DFT results

Q: What does r2SCANh give for Hg2 S1 Te2 Zn1 (space group P3m1) (constrained to the CdHg₂STe₂ lattice) (remark: doubtful: the run may have ended in a false, metastable or unconverged electronic or spin state)?
A: The computed bandgap energy is 0.24 eV.

Task: estimate the LDA result for anatase-type ZrO2 (space group I41/amd) (-1.5% uniaxial strain along [001]).
Answer: computed bandgap energy 3.78 eV
Experimentally, unstrained ZrO2 (phase not stated) has a band gap of 5.8 eV (indirect).